Simulation summary

* gallium monoarsenide (F-43m), ordered alloy with manganese at a site fraction x = 1/8 on the gallium sublattice, neutral Ga7MnAs8 cell of symmetry F-43m, in tension along [111], other stresses relaxed: r²SCAN distance between the Ga-As neighbours that the load stretches most (at 0% tensile strain) 2.463 Å, distance between the Ga-As neighbours that the load stretches most (at 1% tensile strain) 2.478 Å, distance between the Ga-As neighbours that the load stretches most (at 2.5% tensile strain) 2.500 Å, distance between the Ga-As neighbours that the load stretches most (at 5% tensile strain) 2.541 Å, distance between the Ga-As neighbours that the load stretches most (at 7.5% tensile strain) 2.590 Å, distance between the Ga-As neighbours that the load stretches most (at 10% tensile strain) 2.649 Å